| crystal | space group | functional | result |
|---|---|---|---|
| Ba5Zn2In | I4/mcm | r2SCAN meta-GGA | (ρλ)_max (worst transport axis) 115 ×10⁻¹⁶ Ω m²; current spin polarisation P 24 % |
| SrY₂Mg | P4mm, No. 99 | r2SCAN meta-GGA | (ρλ)_max (worst transport axis) 88.3 ×10⁻¹⁶ Ω m² |
| Ti₄NiC₂ | Cmcm, No. 63 | r2SCAN meta-GGA | (ρλ)_max (worst transport axis) 58.0 ×10⁻¹⁶ Ω m² |
| Ta5Rh4Pd | P4/mmm | r2SCAN meta-GGA | (ρλ)_max (worst transport axis) 10.6 ×10⁻¹⁶ Ω m² |
| Sc₆InAl | P4/mmm, No. 123 | r2SCAN meta-GGA | (ρλ)_max (worst transport axis) 23.9 ×10⁻¹⁶ Ω m²; current spin polarisation P 23 % |
| Zr₃Au₂ | P4/mmm, No. 123 | r2SCAN meta-GGA | (ρλ)_max (worst transport axis) 26.2 ×10⁻¹⁶ Ω m²; current spin polarisation P -1 % |
| Ta4NiB | P4/mcc | r2SCAN meta-GGA | (ρλ)_max (worst transport axis) 29.8 ×10⁻¹⁶ Ω m² |
| Cu5Al | Amm2 | r2SCAN meta-GGA | (ρλ)_max (worst transport axis) 13.0 ×10⁻¹⁶ Ω m² |